DFT results

formula  space group  case  theory  remark  transition level above valence band (+3/+2) [eV]  transition level below conduction band (+3/+2) [eV]  transition level above valence band (+2/+1) [eV]  transition level below conduction band (+2/+1) [eV]  transition level above valence band (+1/0) [eV]  transition level below conduction band (+1/0) [eV]
cubic calcium difluoride  No. 225  Re(Ca) center  DFT-HSE06  spin-orbit coupling matters here, and is left out; less sure for a partly filled d or f shell; the host's gap may be too narrow  3.33  6.12  4.69  4.75  6.75  2.69